Crystal; Space group; System; Theory; Computed band gap [eV]
Ba2MnHgS4; P4/mmm; +1.5% shear strain between [100] and [001]; revPBE; 0.00
Hg5SSe3Te; Imm2, no. 44; -; HSE06; 0.00